formula  space group  theory  remark  enthalpy of formation [eV atom⁻¹]
SrPdAlSi2  I-4m2  HSE  doubtful: it includes the strain energy of another functional's geometry  -0.7